Ir2 Nb1 Zr1 (space group Amm2)
functional: r²SCAN
theoretical band gap: 0.00 eV